DFT results

formula	space group	case	method	result
Zr₇N₈	P1̄, #2	iridium dissolved at low concentration	r²SCAN	enthalpy of solution of Ir 2.94 eV; Ir dissolution enthalpy under solute-saturated conditions 3.03 eV; volume change per Ir solute atom -4.3 Å3
Li2ZrN2	P-3m1	-	HSE06	calculated electronic band gap 2.8 eV